cubic Mn$_{3}$GaN in No. 221 by HSE06 => lowest optical phonon at the zone centre (negative if imaginary) 138.1 cm⁻¹